Computed values

At the DFT (r2SCAN) level, the recoil ejection of HfCl from the surface of reconstructed bare monoclinic HfO2(001) with O then replaced by 2 Cl at 0.9 per nm² (kick along the outward normal to the group HfCl as a whole, which has 4 Hf-O bonds to the surface and whose Hf lies 1.77 Å below the highest atom, 1.06 nm² cell at 0 K) shows a mean hafnium-oxygen bond length to the surface before the kick of 2.04 Å, an intragroup Hf-Cl bond length before the kick of 2.38 Å, a net Bader charge on the group before the kick of 1.85 e, an initial Bader charge of the Hf recoil atom of 2.50 e and an average Bader charge on the bonded O neighbours prior to recoil of -1.29 e.

At the HSE06+D3(BJ)//r2SCAN+rVV10 level, a 2-atom Ir cluster on fluorinated α-Al2O3(0001), with 15.3 bridging F per nm² (unreacted with the surface) (remark: the same calculation in r2SCAN+rVV10 missed its lab check) shows a total energy difference, heaped or upright configuration minus flat-lying configuration of -0.06 eV.

According to r2SCAN+rVV10, the reaction Si-O + CH3OH → Si-OCH3 + H-O of one molecule with one Si-O bond in amorphous Si2N2O (at one 1.64 Å bond picked as typical, with the attacked Si bonded to 1 O and 3 N, and the leaving O to 2 Si at an angle of 114° to the bond, at the transition state) (remark: a learned potential made the glass; the attacked bond doesn't fully break; a higher saddle may lie on the way) has an attacked-Si Bader charge of 3.11 e, a QTAIM charge of the leaving O atom of -1.54 e, a Bader charge of the oxygen from the molecule of -1.33 e and a Bader charge of the transferred hydrogen of 0.66 e.

At the LAK on r2SCAN geometries level, an O atom (bonded to 4 In; 3.93 Å from the defect) at interstitial H (charge +1; as a hydroxyl; nearest metals Zn at 2.2 Å, In at 2.6 Å, In at 2.7 Å, In at 2.7 Å and In at 2.9 Å) in amorphous indium-zinc oxide (1:1 In:Zn) (remark: such values missed their lab check; a learned potential made the glass) shows an oxygen-17 quadrupolar coupling C_Q of -2.17 MHz.

According to rev-vdW-DF2, the band of the antisymmetric Si-O stretch of O bonded to two Si (the higher in wavenumber of 2 such; one mode per cell) at the reacting site after the step O-H* + O-Si(nPr)Cl2* → (O)2Si(nPr)Cl* + HCl (earlier: Si(nPr)Cl3 binds at O-H and loses Cl as HCl) on a-SiO2 (4.1 OH/nm²) (1.5 nm² cell) (remark: one small patch, and a learned potential made the glass; the product may have lower forms) has a bond length averaged over the stretching bonds of 1.643 Å.

According to HISS, F occupying the oxygen site in a-InGaZnO4 cooled from the melt at 3 K/ps (at an O site originally bonded to Ga at 1.89 Å, Ga at 1.89 Å, Ga at 1.92 Å, Fermi level at the conduction band minimum, against ½F2 and ½O2) (remark: a learned potential made the glass; not checked against measurements; one site in one model; includes a lasting rearrangement of the glass) has a defect formation energy, q = +1 of -0.91 eV.

At the hybrid DFT (HSE06) level, a Si dangling bond (backed by three Si) near the interface of Si2N2O on Si(001) (1.0 Å into the Si from interface 2, total charge 0, reaction: Si• + H2 → Si-H + H) (remark: one path at one site in one model; an end point may not be fully relaxed; this method missed its lab check) shows a total-energy change from separated reactants to separated products of 1.24 eV.

According to PBE0-D3(BJ)/SMD//B3LYP-D4, Ti-N cleavage by aqueous HF2⁻ etchant on surface-oxidized Ti nitride (surface cluster model TiF3-NH2) (3 further explicit waters, etchant at 1 mol/L, an alternative to the lowest path found, a path on which the metal first binds the new group) (remark: this method missed its lab check; the metal has fewer neighbors than in many solids, so may react far more easily than its film; the metal may hold too few waters; ωB97M-V's barriers on metals are below measured ones) has a ΔG‡(25 °C, largest rise from reactants or any earlier minimum) of 55.8 kJ mol⁻¹.

According to TASK on r2SCAN geometries, the P-4m2 phase of Si3Ge with lead substituted for 2.08% of its silicon atoms (7.5×10²⁰ dopants per cm³) (ordered alloy, periodic array of neutral dopants, site beside 2 Si and 2 Ge, at the undoped r2SCAN lattice, site symmetry mm2, no spin-orbit coupling) (remark: not checked against measurements; another form is close in energy, and other methods may prefer it) has a v_doped/v_undoped (conduction band velocity, supercell folding corrected, at the filling level for one electron per dopant) of 1, an unfolded conduction band (CB) weight at the Fermi level for an electron density equal to the dopant density of 97 %, a Pb character of the conduction band at the Fermi level corresponding to one electron per dopant of 2.7 % and a site-projected conduction-band weight (replaced atom, before doping, at the level reached with one electron per dopant) of 1.5 %.

At the transition-state theory on rev-vdW-DF2//r2SCAN+rVV10 level, the reaction NH3(g) → NH2* + H* (dissociative adsorption; NH2 goes to the Al atom and H to the As atom) at two bonded surface atoms (bare Al and bare As) on clean (110) AlAs (1.36 nm² cell) (remark: r2SCAN+rVV10 missed its lab check on barriers) shows a log_10 r for barrier crossing from the gas phase (r in s⁻¹ per unoccupied site, p = 1 Torr, T = 550 °C) of 2.2, a log_10 r for barrier crossing from the gas phase (r in s⁻¹ per unoccupied site, p = 1 Torr, T = 700 °C) of 2.4, a log10 surface reaction rate constant (s⁻¹, from the adsorbed state, 400 °C) of 1.4, a log10 surface reaction rate constant (s⁻¹, from the adsorbed state, 550 °C) of 3.7 and a log10 surface reaction rate constant (s⁻¹, from the adsorbed state, 700 °C) of 5.2.

According to DFT (r2SCAN), Fe hopping between interstitial positions in rock-salt MgO (path: the lowest for long-range travel, charge +2) (remark: a rival form or path lies close; the supercell may bias an open shell's anisotropy; not checked against measurements) has a rate of change of the diffusion barrier with equibiaxial tensile strain in the (001) plane, lowest value over orientations of -119 meV/%, a strain derivative of the migration barrier for biaxial strain in the (001) plane (tensile positive), maximum over orientations of 42 meV/%, a lowest (signed) strain coefficient of the migration energy among orientations, under uniaxial tension along [110] of -57 meV/% and a max. dE_m/dε over orientations (uniaxial stress ∥ [110], tensile ε > 0) of 25 meV/%.

According to LAK on r2SCAN geometries, a Ga atom (bonded to 4 O at 1.81 to 1.86 Å) in non-crystalline In–Ga–Zn oxide with [In]:[Ga]:[Zn] = 3:1:1 (defect-free, quenched sample 6) (remark: such values missed their lab check; a learned potential made the glass) has a C_Q(⁷¹Ga) of 15.6 MHz.

At the ωB97X-D3(BJ) level, the pre-reactive complex for gas-phase ligand exchange between AlH2Cl and BH3 to form AlH3 and BH2Cl (singlet) shows a B-Cl internuclear distance for the bond formed in going from reactants to products of 3.66 Å and a Mayer bond order of the B–Cl bond formed in the reaction of 0.00.

At the LAK + Landauer transport level, Cu substituting for Co at the Σ9 (221)[1-10] symmetric tilt grain boundary of fluorite CoSi2 (0.79 solute atoms per nm²) (remark: the same calculation in r2SCAN missed its lab check on pure metals' clean boundaries; may not be converged) shows an excess specific resistance relative to the clean boundary of 0.060 fΩ m², an ASR (area-specific resistance) of 2.11 fΩ m², a mean reflection coefficient for electrons of 63.0 % and a Landauer conductance divided by cross-sectional area of 0.2981 ×10¹⁵ S/m².

At the rev-vdW-DF2 level, the reaction Rh(C2H4)2(acac)* → Rh(CH3C(O)CHC(CH2)O)(C2H4)2* + H* on Rh(111) precovered with 10.2 H per nm² (1.57 nm² cell, acac: acetylacetonate) (remark: this method missed its lab check on clean surfaces' barriers; any barrier to entering the layer is left out) shows an apparent activation energy relative to the gas-phase reactant of -1.61 eV.

According to DFT-LDA, RP-phase Sr5Ti4O13 co-doped with 2 La and 2 Na at the Sr site per 2 f.u. (lowest arrangement found, stress-free, space group P1, the ideal Ruddlesden-Popper cell's axes a ≤ b) (remark: not checked against measurements; the cell is polar, so this may be a frozen ferroelectric's response; includes local shifts around the defects) has a polarization P from ionic displacements and formal charges of 1.2 μC cm⁻².

At the rev-vdW-DF2 level, SiHCl2 adsorbed on Co/Si-terminated CoSi(100) precovered with 2.6 acac per nm² (1.56 nm² cell, acac: acetylacetonate) shows a total net Bader charge summed over the adsorbate atoms of -0.20 e, a change in work function due to adsorption of 0.36 eV and an upper end of the adsorbate's harmonic vibrational spectrum of 2144 cm⁻¹.

According to DFT (r2SCAN), Al at the Ga position complexed with Si at the Ga position (AlGa–SiGa) in wurtzite GaN (P63mc) (charge +1, Cs symmetry, local vibrational mode: the 5th highest of 9 found about its light atoms, shared by the defect's Al and Si, in a phonon gap) (remark: its lab check passed, but had no case like this; further local modes may be missing) has a vibrational frequency in the harmonic approximation of 429 cm⁻¹ and a harmonic LVM frequency ω with ³⁰Si instead of ²⁸Si as the defect Si atom of 426 cm⁻¹.

At the PBEsol + non-self-consistent spin-orbit coupling on rescaled r2SCAN geometries level, a freestanding 0.62 nm (110) film of cubic OsSi (Pm-3m) (3 atomic layers, 300 K, current along [1-10]) (remark: not checked against measurements) shows a width-normalised ballistic conductance for a chemical potential shift of -0.2 eV of 5.76 G₀/nm, a width-normalised ballistic conductance for a chemical potential shift of -0.1 eV of 5.49 G₀/nm, a width-normalised ballistic conductance for a chemical potential shift of +0.1 eV of 5.24 G₀/nm and a width-normalised ballistic conductance for a chemical potential shift of +0.2 eV of 5.11 G₀/nm.

At the PBE0-D3(BJ)//ωB97X-D3(BJ) level, the gas-phase ligand exchange Rh(Me-amd)(CO)2 + Al(CH3)3 → Rh(CH3)(CO)2 + Al(Me-amd)(CH3)2 (Me-amd: N,N'-dimethylacetamidinate) (remark: not checked against measurements) shows an enthalpy change of the reaction at 298 K of -7.6 kJ mol⁻¹.

According to PBE0-D3(BJ)//ωB97X-D3(BJ), the gas-phase ligand exchange Pt(CH3)Cl(CO)2 + Al(CH3)3 → Pt(CH3)2(CO)2 + Al(CH3)2Cl (remark: not checked against measurements) has a H(TS) − H(separated reactants) at 298 K on the singlet (S = 0) surface of -22.9 kJ mol⁻¹.

At the DFT (r2SCAN) level, a Ga atom (bonded to 4 O; 1.78 Å from the defect) at an O vacancy with one H 3.4 Å away (charge +1; as H on metal; the missing O was bonded to 1 In and 3 Ga; the metals nearest to the vacant site are Ga at 1.8 Å, Ga at 2.0 Å, Ga at 2.2 Å, In at 2.7 Å and Ga at 3.3 Å) in amorphous In-Ga oxide (In:Ga = 1:2) (remark: not checked against measurements; a learned potential made the glass; without the cell's charged background, about 0.2 eV higher per unit of positive charge; with the core hole its sign may differ) shows an initial-state Ga 1s core-level binding energy shift relative to the Ga average in the defect-free film of -0.13 eV and an initial-state Ga 1s core-level shift (CLS) from the same atom's binding energy in the pristine structure of 0.20 eV.

At the rev-vdW-DF2 level, Al(Me-amd) adsorbed on Al/Cu-terminated η2-CuAl(001) (axes b < c < a) (Me-amd: N,N'-dimethylacetamidinate) shows a total net Bader charge summed over the adsorbate atoms of -1.05 e, an adsorption-induced work function change at a coverage of one adsorbate per 1.23 nm² of -0.52 eV and an upper end of the adsorbate's harmonic vibrational spectrum of 3012 cm⁻¹.

At the binary-encounter-Bethe (BEB) theory on Hartree-Fock orbitals with an ωB97M-V threshold level, gaseous BMe2(tBu) (name: (tert-butyl)dimethylborane) (remark: not checked against measurements) shows a total electron impact ionisation cross-section at 10 eV of 0.0369 Å², a total electron impact ionisation cross-section at 12 eV of 0.346 Å², a total electron impact ionisation cross-section at 15 eV of 1.63 Å², a total electron impact ionisation cross-section at 20 eV of 5.85 Å², a total electron impact ionisation cross-section at 30 eV of 12.1 Å² and a total electron impact ionisation cross-section at 50 eV of 17.3 Å².

According to ωB97M-V/C-PCM//B3LYP-D4, the aqueous cleavage of the Ge-Ge bond of GeH2(OH)-GeH3 (a cluster model of germanium) by OH⁻ with N(CH3)4⁺ (3 further explicit waters, etchant at 1 mol/L, its parts already together, associative path) (remark: this method missed its lab check; the change with temperature is unreliable; ωB97M-V's barriers for Ge and SiGe are far above those from measured etch rates) has a log10 of the pseudo-first-order Eyring rate constant per bond in s⁻¹ at 80 °C and 1 mol/L preassociated etchant of 3.6.

According to r2SCAN+rVV10, Cd-substituted ZnS in the zinc blende structure, with a Cd cation site fraction of 50% (stress-free, one quasi-random Zn24Cd24S48 cell) has a volume per cation site of 44.01 Å^3.

According to rev-vdW-DF2, the reaction CH3* → CH2* + H* on Si-terminated Mo3Si(110) precovered with 7.4 CH3 per nm² (1.35 nm² cell) (remark: this method missed its lab check on clean surfaces' barriers; the layer rearranges into a lower form than its reference; the layer has a lower arrangement that the search missed; the barrier may be too high, as the path starts above the reactants' lowest state) has an Ea of the reverse step, with the products adsorbed apart as the reference of 0.68 eV.

At the r2SCAN+rVV10 level, the reaction Ti-O + H2 → Ti-H + H-O of one molecule with one Ti-O bond in amorphous SrTiO3 (at one 1.74 Å bond picked as typical, with the attacked Ti bonded to 5 O, and the leaving O to 1 Ti and 3 Sr at angles of 111°, 127° and 142° to the bond) (remark: a learned potential made the glass; other bonds change too; reducing the cations instead may be far more favourable; the attacked bond doesn't fully break) shows a transition-state ΔZPE with respect to the free molecule and the bare glass of 0.09 eV and a reaction-energy zero-point correction ΔZPE (free gas and pristine glass as reference) of 0.21 eV.

At the r2SCAN on HSE06 geometries level, Si at the Hf position complexed with interstitial O (Si_Hf–O_i) in HfO4Zr (Pc) (polar orthorhombic phase, Hf and Zr in alternate (001) planes, charge +1, spin 1/2, about C1 symmetry, nucleus: O with 1 Si at 1.80 Å, 2 Zr at 2.12 to 2.79 Å and 1 Hf at 2.31 Å, 2.49 Å from the atom with the most spin) (remark: this charge is never the stable one; in a test radical the isotropic part was over 25% off the all-electron value) shows a ¹⁷O isotropic hyperfine coupling constant of -4.96 MHz and a ¹⁷O anisotropic HFCC A_aniso (A∥ = A_iso + 2A_aniso) of -3.84 MHz.

At the r2SCAN ΔSCF on r2SCAN+rVV10 geometries level, a C atom (bonded to H and 2 C, and to Ru of the surface; C-C 1.44 Å, C-surface Ru 2.17 Å; one of 2 alike) of intact adsorbed PhSH on bare Ru(0001) surface (coverage 0.99 per nm²) (remark: not checked against measurements; at best metastable, as a reacted form is lower) shows a core-level C 1s binding-energy shift (relative to C bonded to H and 2 C in gaseous PhSH, C-C 1.39 Å, the higher in binding energy of 2 such, after adding the adsorbate-free surface's work function) of -1.03 eV, an initial-state part of the C 1s shift (relative to C bonded to H and 2 C in gaseous PhSH, C-C 1.39 Å, the higher in binding energy of 2 such, after adding the adsorbate-free surface's work function) of 1.68 eV and a final-state (screening) part of the C 1s shift (relative to C bonded to H and 2 C in gaseous PhSH, C-C 1.39 Å, the higher in binding energy of 2 such, after adding the adsorbate-free surface's work function) of -2.71 eV.

At the optB88-vdW//rev-vdW-DF2 level, Ir(hfac)* to Ir(CF3C(O)CC(CF3)O)* + H* on iridium(100) (hfac: hexafluoroacetylacetonate) (remark: the same calculation in rev-vdW-DF2 missed its lab check) shows an intrinsic activation energy of the surface step, from the adsorbed reactant of 0.88 eV.

According to DFT (r2SCAN), an O atom (bonded to 3 In and 1 Ga; 3.07 Å from the defect) at an O vacancy holding one H (charge -1; as H on metal; the missing O was bonded to 2 In and 1 Ga; nearest metals In at 1.6 Å, Ga at 1.8 Å, In at 2.2 Å, In at 3.5 Å and In at 3.5 Å) in amorphous indium-gallium oxide (2:1 In:Ga) (remark: not checked against measurements; a learned potential made the glass; it may ionize in a larger cell; metals trap two of the electrons, and in HSE06 such forms are almost never as stable as charge +1; without the cell's charged background, about 0.2 eV higher per unit of positive charge; with the core hole its sign may differ) has an initial-state O 1s core-level binding energy shift relative to the O average in the defect-free film of 0.45 eV and an initial-state O 1s core-level shift (CLS) from the same atom's binding energy in the pristine structure of -0.05 eV.